Calculated properties

CeSc2Br6 in C2/m | r²SCAN+rVV10 | hole density of states mass 9.1 m_e | effective density of valence states at 300 K 6.8e+20 per cm³ | distance to the next valence band of its spin 0.00 eV